Computed values

Within rev-vdW-DF2, Al(CH3CH(CH2)CH3)2* on Al/Ni-terminated NiAl(110) is found to have a shortest adsorbate-to-substrate Al–Ni bond distance of 2.49 Å, a minimum Al-Al bond length between adsorbate and surface of 2.90 Å, a maximum Al-C bond length within the adsorbate of 2.03 Å and a longest intra-adsorbate C-C bond length of 1.54 Å.